According to r2SCAN meta-GGA, the B2 PrCd (111) surface (top layer half a plane of Cd, then Pr) has a Cd surface-atom displacement along the outward normal, referenced to the slab center of -0.34 Å.
According to PBE0, a P-on-Si substitution (P(Si)) in zircon (ZrSiO4) (remark: some electrons of P_Si(-3) may be the host's own) has a (-/3-) level relative to the valence band maximum of 6.62 eV.
According to HSE06 hybrid DFT, the C3H12Li2N6O7S (11-1) surface in No. 15 (top layer H3O, then Li, from the bulk band edges) has a valence band maximum below the vacuum level of 7.24 eV.
According to r2SCAN+U, the (110) surface of CrNbF6 in I4/mmm (ending in half a plane of F over CrNbF4) has a γ_surf of 0.37 J m-2.
At the r2SCAN meta-GGA level, the CuAlGeSe4 (001) surface in No. 82 (top layer half a plane of Al, then 2 Se, from the bulk band edges) shows a conduction band minimum below the vacuum level of 4.38 eV.
At the r2SCAN+rVV10 level, the (10-17) surface of As2Se2S in R-3m (ending in Se over As, from the bulk band edges) shows a valence band maximum below the vacuum level of 5.26 eV.
According to r2SCAN+U, a random mixed crystal of YV0.75Mn0.25O3 in No. 62 has a site-averaged size of the atomic-sphere spin moment on vanadium of 1.40 μ_B and a site-averaged size of the atomic-sphere spin moment on manganese of 3.75 μ_B.
At the r2SCAN meta-GGA level, the La2MnPt3Si4 (001) surface in No. 115 (top layer La, then Pt, 2 Si, Pt, La and Si) shows a work function Φ of 2.62 eV.